Q: What does DFT (PBEsol) give for Cd6SSe2Te3 [P3m1]?
A: The single-crystal elastic constant C44 is 11.93 GPa, the polycrystalline Poisson's ratio ν (Hill average) is 0.364, the v_L (polycrystal) is 3.381 km/s, the v_t (polycrystal) is 1.563 km/s and the θ_D from elastic constants is 167.8 K.

Task: estimate the HSE06+D3 result for N [Cmcm] (+1.5% uniaxial strain along [010]).
Answer: c lattice constant 5.893 Å, theoretical density 1.087 g cm⁻³, nearest-neighbor distance averaged over all atoms 1.102 Å, d_min(N–first shell) 1.102 Å, distance from nitrogen to the furthest atom in its first coordination sphere 1.102 Å and mean transverse strain ε_trans -0.521 %
In experiments on unstrained N2 (solid), the density is 1026 kg/m³, or 1.026 g/cm³ (21 K).